Calculated properties

When the reaction O-Si(SiCl3)Cl2* + H2 → O-SiH(SiCl3)Cl* + HCl (co-reactant's ligand exchange; following O-H* + Si2Cl6 → O-Si(SiCl3)Cl2* + HCl; the grafted Si is bonded to one O of the surface; SiCl3 = trichlorosilyl) on α-cristobalite SiO2(101) surface with 4.9 single silanol groups/nm² (1.63 nm² surface cell) is calculated with HSE06-D3(BJ)//r²SCAN+rVV10 with a CCSD(T) cluster correction (remark: not checked against measurements), the energy of adsorption of the unreacted species (exothermic taken as negative) is -0.08 eV, the reaction energy with reactants and products at infinite separation is 0.92 eV, the relative energy of the adsorbed product state before desorption (separated reactants = 0) is 0.69 eV and the desorption energy of the gas-phase product is 0.23 eV.